Calculated properties

Within r2SCAN+rVV10//rev-vdW-DF2, the reaction BHCl2* → BCl2* + H* on Mo(110) (remark: not checked against measurements) is found to have a ΔE_rxn (species adsorbed separately) of 0.04 eV. Within HSE06 on r2SCAN geometries, an O atom (neighbours Ga at 1.84 Å (which has 3 O), Ga at 1.87 Å (4 O), Zn at 1.94 Å (3 O); 2.91 Å from the defect) at an O vacancy (charge +1; the missing O was bonded to 2 Ga and 2 Zn; nearest metals Ga at 1.9 Å, Zn at 1.9 Å, Zn at 2.5 Å, Zn at 3.0 Å and Ga at 3.1 Å) in amorphous GaZnO_x (Ga/Zn = 1/1) (remark: not checked against measurements; a learned potential made the glass; this form is never the stable one in HSE06) is found to have a ¹⁷O isotropic hyperfine coupling constant of -96.0 MHz, a ¹⁷O hyperfine tensor eigenvalue closest to zero of -87.0 MHz, a principal ¹⁷O hyperfine coupling constant of intermediate magnitude of -88.0 MHz and a principal ¹⁷O HFCC (largest in magnitude) of -113 MHz.